Compound  Space group  Case  Method  Remark  Result
GaYBr6  Fm-3m, #225  -  r2SCAN  doubtful  reciprocal of the direction-averaged inverse hole effective mass 1.216 m_0
NiZnLi2F7  Ima2, #46  -  PBE+U  -  volume 12.3 Å³ per atom
Cd3PbS4  Pm, #6  +2.25% biaxial strain parallel to (001), zero out-of-plane strain  TM  doubtful: it relaxed to a cell whose proportions differ from the given one's by over 8%  reciprocal of the direction-averaged inverse hole effective mass 0.923 m_0; total energy per atom referenced to zero strain 8.043 meV atom⁻¹; average in-plane stress (tensile positive) 2.360 GPa
RuTa  P4/mmm, #123  under biaxial strain of -1% in the (100) plane  PBEsol  -  reflectance R at λ = 589 nm 49.99 %; real refractive index (589 nm) 3.847; k at 589 nm 2.697; real refractive index (193 nm) 1.296; k at 193 nm 2.947
PtZn2O4  Cmmm, #65  -  MACE-MPA-0 (machine-learned potential)  -  volume 11.9 Å³ per atom
Mo4S6TeSe  Pm  -  vdW-DF2  -  reciprocal of the direction-averaged inverse hole effective mass 0.940 m_0
Pd3Rh  Cmmm, #65  -  PBEsol  -  polycrystalline shear wave velocity 2.547 km/s; Θ_D (elastic) 351.1 K
In2Ni2Mg3  R-3m, #166  -  MACE-MPA-0 (machine-learned potential)  -  volume 18.1 Å³ per atom
Ba2AgSbO6  I4/m  +2.4% uniaxial strain along [001]  SCAN0  -  computed E_g 3.15 eV
Ir3Ni4  C2/m  -  r2SCAN  -  volume 12.2 Å³ per atom
NdPd2Sn2  I4/mmm  -3% uniaxial strain along [100], other dimensions held  HSE06  doubtful  D(E) averaged from about 0.2 eV below to about 0.2 eV above E_F 0.431 states/eV per atom; spin polarization P close to the Fermi level -5.33 %
TiCsSe2  C2/c, #15  -  HSE06  doubtful  average electron effective mass 1.62 m_0
InAlS2  R-3m, #166  -  PBEsol  -  volume 19.8 Å³ per atom
hedenbergite (FeCaSi2O6)  -  magnetic moments reversed on every other (001) plane  HSE06  -  computed E_g 3.80 eV
Sn2SeTe  -  sheet  sX-LDA  -  computed E_g 0.72 eV
Ge3SeTe2  I4/mmm, #139  -  PBEsol  -  min. optical phonon freq. at Γ (imag. as negative) -95.43 cm⁻¹; optical absorption threshold at 10 per micron 0.552 eV; reflectance R at λ = 589 nm 76.58 %; real refractive index (589 nm) 3.323; k at 589 nm 6.170; real refractive index (193 nm) 1.669
InCo2Ge  Fm-3m, #225  -  PBEsol  -  min. optical phonon freq. at Γ (imag. as negative) 159.2 cm⁻¹
AlCu2AuMg4  C2/m, #12  [100]–[010] shear strain: +0.75%  HSE06  doubtful  total energy per atom referenced to zero strain 0.121 meV atom⁻¹; shear stress 0.282 GPa
W5Nb4  I4/mmm, #139  -  HSE03  -  D(E) averaged from about 0.2 eV below to about 0.2 eV above E_F 0.544 states/eV per atom
Nb5CN4  R-3m, #166  -  PBEsol  -  D(E) averaged from about 0.2 eV below to about 0.2 eV above E_F 0.430 states/eV per atom
CuAuY2  Fm-3m, #225  -  rev-vdW-DF2  -  volume 21.8 Å³ per atom
VCuF6  R-3, #148  -  PET-MAD-S 1.6+D3(BJ) (machine-learned potential)  -  formation energy per atom -2.58 eV per atom
LaAlSe2  Cm  at 1.5 GPa  HSE06  -  optical absorption threshold at 10 per micron 1.720 eV; reflectance R at λ = 589 nm 35.81 %; real refractive index (589 nm) 3.804; k at 589 nm 0.791; real refractive index (193 nm) 2.441; k at 193 nm 2.211
Ru3FeCa2Si2P2  Iba2, #45  -  r2SCAN  -  D(E) averaged from about 0.4 eV below to about 0.4 eV above E_F 0.495 states/eV per atom; energy relative to the C2 ordering -0.187 meV atom⁻¹